First-principles data

crystal  theory  remark  bond dissociation energy D_0 [eV]
gas-phase dissociation AlCpCl → AlCp + Cl  CCSD(T)//ωB97X-D3(BJ)  not checked against measurements  2.70
gas-phase dissociation Hf(NMe2)(OMe) → Hf(NMe2) + OCH3  ωB97M-V//ωB97X-D3(BJ)  not checked against measurements  5.09
the gas-phase dissociation Ta(SH)4 → Ta(SH)3 + SH  B2GP-PLYP-D3(BJ)//ωB97X-D3(BJ)  not checked against measurements; a ground state's spin is unsure  3.76
the gas-phase dissociation SiMe3(tBu) → SiMe3 + tBu  r2SCAN-D4//ωB97X-D3(BJ)  not checked against measurements  3.10